We ran BEEF-vdW on the (11-20) surface of HfTi3Bi2P2 (space group P3m1) (7.3 Å film) and found that its calculated VBM–CBM gap is 0.00 eV.

When rhombohedral SrTiF6 (space group R-3m) is calculated with SOGGA, the calculated VBM–CBM gap is 4.47 eV.